DFT results

Formula; Symmetry; System; Functional; Vertical distance of hydrogen above the slab's uppermost atom [Å]; d_min(H_ads–W) [Å]
wolfram; Im3̄m; free-standing (110) slab, 1.12 nm thick,, thickness: 5 atomic layers, adsorbate: H (ordered, top side only), coverage: 7 atoms/nm²; r2SCAN; 1.06; 1.92